Formula; Case; Functional; Remark; Result
non-crystalline TiO2 with 4.1 surface OH groups per square nanometer; "reaction O-[C5H13O2Si]* + MoCl5 → O-MoCl4* + [C5H13O2Si]Cl at a full inhibitor layer of trimethoxy(propyl)silane (bound by Si(nPr)(OMe)3 + H* → SiC5H13O2* + CH4O; 2.0 per nm²), 10 Pa gas pressure, 1.46 nm² cell"; transition-state theory on r2SCAN+rVV10; "not checked against measurements; an unconfirmed saddle; one patch of a glass that a learned potential made; with estimated vibrations"; "log10 of the site-normalized net reaction rate in s⁻¹ at 250 °C, with competing channels neglected -9.2; log10 of the site-normalized net reaction rate in s⁻¹ at 400 °C, with competing channels neglected -7.5; log10 of the site-normalized net reaction rate in s⁻¹ at 550 °C, with competing channels neglected -6.4"
2H-MoSe2 (P63/mmc) with Nb on 3.12% of the Mo sites (5.0×10²⁰ cm⁻³); bulk layered crystal, periodic array of neutral dopants, at the undoped r2SCAN+rVV10 lattice; r2SCAN on r2SCAN+rVV10 geometries; not checked against measurements; change in the Fermi level's distance below the VBM on including SOC (rigid bands of the undoped host holding as many holes) 0.002 eV
gas-phase reaction BCl3 + H2S → BCl2(SH) + HCl; -; ωB97M(2)//PBE0-D3(BJ); not checked against measurements; ΔrH(298 K) 6.6 kJ mol⁻¹
amorphous oxide with a metal composition of In:Ga:Zn = 4:2:3; "Ga atom (bonded to 4 O; to 5 O without the defect; 2.82 Å from the defect) at an O vacancy holding one H (charge -1; as H on metal; the missing O was bonded to 3 In; nearest metals In at 1.7 Å, In at 2.1 Å, In at 2.3 Å, Ga at 3.0 Å and Zn at 3.1 Å)"; DFT-r2SCAN; "such values missed their lab check; a learned potential made the glass; it may ionize in a larger cell; metals trap two of the electrons, and in HSE06 such forms are almost never as stable as charge +1; the sign means little, as η is near 1"; "C_Q(⁷¹Ga) 11.8 MHz; electric-field-gradient (EFG) asymmetry η 0.92"
surface reaction NH2NH_ads → NH2N_ads + H_ads on single-crystal Mo(321); -; RPBE//rev-vdW-DF2; -; activation energy from the adsorbed reactant 0.99 eV
gaseous CF3OCF=CF2; name: perfluoro(methyl vinyl ether); ωB97M-V//ωB97X-D3(BJ); -; "proportion of C 2p character in the vertically ionised molecular orbital 56 %; proportion of F 2p character in the vertically ionised molecular orbital 29 %; proportion of O 2p character in the vertically ionised molecular orbital 6 %; fraction of the vertically ionized orbital outside the occupied free-atom shells 8 %; √⟨r²⟩ of the orbital emptied upon vertical ionization 1.5 angstrom"
MoFCl → MoCl + F (gas phase); -; r2SCAN-D4//ωB97X-D3(BJ); not checked against measurements; bond dissociation energy (BDE) at 0 K 5.12 eV
a free-standing (111) film of 2 cation layers cut from non-polar orthorhombic (Pbcn) ZrO2; indexed on a 5.0 × 5.6 × 5.2 Å cell, bare; HSE06 on r2SCAN+rVV10 geometries; "not checked against measurements; the Pbcn crystal isn't quite a minimum; it may have no barrier to the lower form; only metastable; the k-mesh can miss a band edge"; mean electron affinity χ of the two faces, referenced to the bulk conduction band minimum 1.74 eV
aqueous cleavage of the Si-O bond of Si(OSi(OH)3)(OH)2-OSi(OH)3 (a cluster model of SiO2) by HF with H3O⁺; 3 more waters included explicitly, 1 mol dm⁻³ etchant with its components already associated, proceeds associatively; B3LYP-D4/C-PCM; this method missed its lab check; increase in Gibbs energy at 25 °C across the pair of points setting the barrier in ωB97M-V 47.3 kJ mol⁻¹
*CoH(PF3)3 → *Co(PF3)3 + *H on CoSi2(111) (Si-terminated); -; RPBE//rev-vdW-DF2; -; activation energy from the adsorbed reactant 0.34 eV
C absorbed interstitially just beneath the CoSi(100) surface with Co/Si termination; C in its lowest-energy position at depths up to 2.15 Å, 1.3 atoms nm⁻²; BEEF-vdW on rescaled rev-vdW-DF2 geometries; "the same calculation in rev-vdW-DF2 missed its lab check on pure metals; the clean slab may be magnetic"; absorption energy (C referenced to gas-phase CH4 − 2 H2, negative = exothermic) 3.52 eV
gas-phase reaction CH3C(O)CHCO → OCCHCO + CH3; -; optB88-vdW//PBE0-D3(BJ); not checked against measurements; heat of reaction, ΔH, at 298 K 324.2 kJ mol⁻¹
ionizing electron–ZrF3(OH) collision in the gas phase that yields the ZrF3 cation, a neutral OH fragment and 2 free electrons; -; r2SCAN-D4//ωB97X-D3(BJ); not checked against measurements; thermochemical threshold at 0 K 13.27 eV
α-Al2O3; Rh at an interstitial site, spin magnetic moments of 0 and 1 μB in charge states +3 and +2, respectively, metastable in charge state +2; DD-r2SCAN; "from an extrapolated curve; such barriers missed their lab check, and real ones can be far lower"; classical electron-capture energy barrier from the crossing of the configuration-coordinate curves, initial charge +3 2.40 eV
substitutional N_O defect at the (010) 180° domain wall of Pca2_1 Hf0.5Zr0.5O2; opposite sign of tetragonal distortion in the two domains, no polar-layer offset, local Pbca structure, cations layered along [001], defect of charge -1 at fractional coordinates (0.25, 0.75, 0.25) of the paraelectric parent, 3-coordinated oxygen site, wall area 53 Å² per defect, oxygen crosses the cation plane as the wall moves; r2SCAN on r2SCAN+rVV10 geometries; not checked against measurements; energy barrier for moving the defect-free domain wall over the same wall area 0.774 eV
elementary step NH3* + F* → NH2* + HF* on Al/Ni-terminated NiAl(110); -; rev-vdW-DF2; -; "d(N–H) at the transition state for the bond being cleaved 1.57 angstrom; H-F separation at the saddle point for the nascent bond 1.07 angstrom; imaginary frequency of the transition state (magnitude, rigid slab) 267 1/cm; Bader charge on the adsorbate in the transition state (net) -0.84 e; ΔZPE‡ (forward) -0.12 eV"